Calculated properties

Hf$_2$TiN$_2$ (C2/m) was studied in PBEsol, where its average DOS within approximately ±0.2 eV of the Fermi level equals 0.439 states/eV per atom, its arithmetic mean of the Voigt and Reuss shear moduli equals 127.1 GPa, its VRH Young's modulus equals 319.2 GPa, its Poisson's ratio ν$_H$ in the Hill approximation equals 0.256, its v$_L$ (polycrystal) equals 5.877 km/s and its S-wave velocity of the polycrystalline material equals 3.366 km/s.
Within r2SCAN+rVV10, the (100) surface of SrV3O8 (C2/m) (12.9 Å film) (remark: doubtful: it includes the strain energy of another functional's geometry) is found to have a surface energy γ of 1.24 J/m2.
Within HSE06, the (10$\bar{1}$0) surface plane of Ta$_2$Fe$_3$Ga (P6$_3$/mmc) (film 12.5 angstroms in thickness) (remark: doubtful: it includes the strain energy of another functional's geometry) is found to have a surface energy γ of 2.44 J/m2.
Within HSE06, Au-site In (In$_{\mathrm{Au}}$) in Pt$_2$Au$_2$Cu$_3$ (P$\bar{1}$) (1/8 substitution) is found to have a substitution energy E$_{sub}$ of -0.80 eV.
CaAuAs (P-6m2) was studied in PBEsol, where its elastic stiffness c13 equals 26.62 GPa, its elastic stiffness c33 equals 79.23 GPa, its elastic stiffness c44 equals 20.51 GPa, its Poisson's ratio ν$_H$ in the Hill approximation equals 0.321, its v$_L$ (polycrystal) equals 3.677 km/s and its S-wave velocity of the polycrystalline material equals 1.888 km/s.
A neutral S interstitial in HfTaSSe3 (P3m1) (24-atom cell) was studied in rVV10 (remark: doubtful: the average over energy may be far from the value at the Fermi level itself, and can even change the other way), where its average DOS within approximately ±0.4 eV of the Fermi level equals 0.293 states/eV per atom.
The (010) surface plane of YCuO$_3$ (Pbcm) (film 12.1 angstroms in thickness) was studied in PBEsol, where its valence band maximum below the vacuum level equals 5.45 eV.
Within r²SCAN, HfScAs (Pmm2) is found to have a ρ of 8.548 g cm⁻³, an average nearest-neighbor distance ⟨d$_{NN}$⟩ of 2.767 Å, an average nearest-neighbor distance around Sc (CN = 5) of 2.816 Å and an average nearest-neighbor distance around Hf (CN = 5) of 2.815 Å.
Within PBEsol, S-site Si (Si$_{\mathrm{S}}$) in zinc-blende BeS (F$\bar{4}$3m) (1/27 substitution) is found to have a theoretical largest spacing between adjacent energy levels near the Fermi level of 1.114 eV and a theoretical gap between the highest occupied and lowest unoccupied levels of 0.000 eV. Experimentally, undoped BeS (F-43m) has a band gap of 5.5 eV.
The (11$\bar{2}$0) surface plane of Pb$_5$STe$_4$ (R$\bar{3}$m) (film 4.5 angstroms in thickness) was studied in PBEsol, where its surface energy γ equals 0.26 J/m2.
Within HSE06, the (10$\bar{1}$0) surface plane of Zr$_3$Ti$_3$SiAs$_2$ (P$\bar{6}$2m) (film 12.0 angstroms in thickness) (remark: doubtful: it includes the strain energy of another functional's geometry) is found to have a surface energy γ of 2.04 J/m2.
B-site C (C$_{\mathrm{B}}$) in Sr$_2$Pt$_6$BSb (R$\bar{3}$m) (1/4 substitution) was studied in HSE06, where its substitution energy E$_{sub}$ equals 1.98 eV.
Within PET-OMat-S (machine-learned potential), Zr$_2$Ti$_3$RuN$_6$ (C2/m) is found to have an arithmetic mean of the Voigt and Reuss shear moduli of 117.5 GPa, a VRH Young's modulus of 304.2 GPa and a Poisson's ratio ν$_H$ in the Hill approximation of 0.294.
Ru$_6$Ge$_2$Si (P$\bar{6}$2m) was studied in HSE06, where its theoretical band gap E$_g$ equals 0.00 eV.
Si-site Fe (Fe$_{\mathrm{Si}}$) (site 1 of 2) in y-Y$_2$Si$_2$O$_7$ (1/8 substitution) was studied in r²SCAN, where its theoretical gap between the highest occupied and lowest unoccupied levels equals 1.194 eV.
Within MACE-MPA-0 (machine-learned potential), Li-site Cu (Cu$_{\mathrm{Li}}$) (13-fold site) in Li$_2$Sb (P31c) (1/36 substitution) is found to have a substitution energy E$_{sub}$ of 1.25 eV.